- α-cristobalite SiO2(101) at a hydroxyl coverage of 4.9 nm⁻² (one OH per silanol Si), reaction O-Si(SiCl3)Cl2* + OH → O-Si(SiCl3)Cl(OH)* + Cl (ligand's substitution by a radical; following O-H* + Si2Cl6 → O-Si(SiCl3)Cl2* + HCl; the grafted Si is bonded to one O of the surface; SiCl3 = trichlorosilyl), 1.63 nm² cell: r²SCAN+rVV10 Si-O distance at the transition state (a bond that the reaction forms) 2.36 Å, Si-Cl distance at the transition state (a bond that the reaction breaks) 2.08 Å
- Si0.5Ge0.5(100), with OH on each dimer's Si and H on its Ge, on alternate sides of the row, etch step (*GeH)(*Si)2Si(OH) + H2O(g) → (*Si)2Si(OH)2 + *GeH2 (H2O breaking the Si-Ge dimer bond), at a site where one Si atom starts bonded to O at 1.66, Si at 2.35, Si at 2.37, Ge at 2.47 Å, 1.22 nm² cell: r²SCAN+rVV10 (remark: one random arrangement of the alloy) Si-O distance at the transition state (a bond that the reaction forms) 1.90 Å, Ge-H distance at the transition state (a bond that the reaction forms) 2.39 Å, O-H distance at the transition state (a bond that the reaction breaks) 0.98 Å, Si-Ge distance at the transition state (a bond that the reaction breaks) 3.08 Å, lower bound on the transition state's imaginary frequency 160 cm-1